Simulation summary

At the MS2 level, L12 Fe₃Ga in Pm3̄m shows a N(E) within ~0.2 eV of EF of 0.500 states/eV per atom, a mean Fermi velocity ⟨vF⟩ of 2.791 10⁵ m/s, a DOS spin polarization near EF of -17.42 % and a largest atomic spin magnetic moment of 2.342 μB. Experimentally, Fe3Ga (Fm-3m) has an ordered moment of 2.18 μB (for Fe, 298 K, site D).